- Mn4CaGe6 (I-42m, No. 121): r2SCAN nearest-neighbour bond length d(Mn–Ge) 2.38 angstrom, nearest-neighbour bond length d(Ca–Mn) 3.25 angstrom
- NaFeBr4 (P-42c): r²SCAN+U+rVV10 electron DOS mass mde 31 m₀, NC (300 K) 4.3e+21 per cm³, separation between the lowest conduction band and the next one of the same spin 0.00 eV, mh* 20 m₀, hole density-of-states effective mass 9.7 m₀, effective density of states at the valence band edge at room temperature 7.6e+20 per cm³
- BiHgCs2H (P21/m, No. 11): r²SCAN+rVV10 bismuth electric field gradient (Vzz) -56.6 ×10²¹ V/m², EFG asymmetry parameter η at the Bi site 0.89, Bi quadrupolar coupling magnitude 577 MHz, highest Bi NQR frequency 89.7 MHz, hydrogen electric field gradient (Vzz) 0.49 ×10²¹ V/m², EFG asymmetry parameter η at the H site 0.09
- ReLa7Br12 (R-3, No. 148): r²SCAN+rVV10 net spin moment 0.1 μB/atom